Simulation summary

According to r²SCAN, Nd6TbSe8 [Fm-3m] (remark: 4f levels left out) has a calculated band gap of 0.0 eV.
According to HSE06, Mg3MoO6 [R3] has a calculated band gap of 3.9 eV.
According to HSE06, CuSbS3 [Cc] has a calculated band gap of 0.8 eV.
According to DD-r2SCANH with spin-orbit coupling, ordered GaSe0.5S0.5 [P-3m1] has a calculated band gap of 2.5 eV.
At the r²SCAN level, Hf4Fe4Ge7 [I4/mmm] shows a calculated band gap of 0.0 eV.
At the DD-r2SCANH with spin-orbit coupling level, Na3Ag3W2O6F6 [R-3] shows a calculated band gap of 5.5 eV.
According to HSE06, Ca4MnTe5 [I-4] has a calculated band gap of 3.3 eV.
According to HSE06, OsAs12O20 [I23] has a calculated band gap of 1.9 eV.
At the DD-r2SCANH level, Al2CS [P-3m1] shows a calculated band gap of 4.0 eV.
In the lab, ZnO0.5S0.5 (alloy) shows a band gap of 2.6 eV (films by pulsed laser deposition and ALD). At the G0W0 with spin-orbit coupling level, Zn2OS [I-42d] shows a calculated band gap of 2.9 eV.
At the G0W0 with spin-orbit coupling level, Sb2AsSe2 [C2/m] shows a calculated band gap of 0.4 eV.
At the r2SCANh level, Bi2S6O21 [P-1] shows a calculated band gap of 5.9 eV.
According to evGW0, SrCa5O6 [C2/m] has a calculated band gap of 6.7 eV.
At the r2SCANh level, Ti2SnO6 [P42/mnm] shows a calculated band gap of 3.0 eV.
According to HSE06, Ga4GeSb2Te [I-4] has a calculated band gap of 1.0 eV.
At the HSE06 level, ScGeTe4 [P-1] shows a calculated band gap of 0.4 eV.